{"formula": "tetragonal PtPd2Mg2Sc5", "sg": "#127", "xc": "r²SCAN", "unscreened free-carrier plasma energy ħω_p [eV]": 2.75, "smallest principal Drude plasma energy ħω_p [eV]": 2.44, "energy of the lowest plasmon mode [eV]": 11.92, "plasmonic quality factor −ε_1/ε_2 at 633 nm": 0.28, "fraction of incident sunlight absorbed by an opaque specimen [%]": 40, "visible light transmittance of a 10 nm film [%]": 29}